H interstitial defect in amorphous InGaZnO4, cooling rate = 3 K/ps (q = -1, hydroxyl site: O coordinated by Ga (1.91 Å), Ga (1.93 Å), next O 2.13 Å away from H) was studied in r²SCAN (remark: a learned potential made the glass; this method's wavenumbers just missed their lab check), where its harmonic O-H stretch wavenumber equals 3484 cm-1, its O-H bond length equals 0.980 Å and its Bader charge of H equals 0.61 e.